Calculated properties

In the lab, BN (F-43m) shows a shear modulus of 409 GPa (cubic, isotropic average), a Young's modulus of 850 GPa (cubic, polycrystal, bulk, 100 nm indent depth, nanoindentation), a C11 of 820 GPa (cubic, 298 K), a C12 of 190 GPa (cubic, 298 K) and a C44 of 480 GPa (cubic). When BN [F-43m] is calculated with LDA, the Voigt–Reuss–Hill shear modulus is 405.3 GPa, the Hill-averaged Young's modulus is 905.4 GPa, the second-order elastic constant C11 is 820.6 GPa, the second-order elastic constant C12 is 180.7 GPa and the second-order elastic constant C44 is 474.8 GPa. We ran PBE on a (100)-oriented surface of Hf2CN [C2/m] (d_slab = 9.7 Å) and found that its surface energy γ is 3.27 J m-2. We ran PW91 on the (100) surface of AlSb [I-4m2] (8.2 Å film) (remark: doubtful: it includes the strain energy of another functional's geometry) and found that its surface energy γ is 0.51 J m-2. When an oxygen atom occupying a nitrogen lattice site (next to 3 Ge and 1 Zr) in Zr3Ge3N8 [R-3m] (on 1 of 16 sublattice sites) is calculated with PBEsol, the substitution energy is -2.20 eV.